DFT results

Calculations on the HfTi2O3(10-10) surface (P-62m) with r²SCAN yield a work function of 3.95 eV.

With HSE06, we obtain for TlCu9MgMnSb4S13 (C2) a highest magnetic moment on any atom of 4.23 μB and a μ0M of 0.10 T.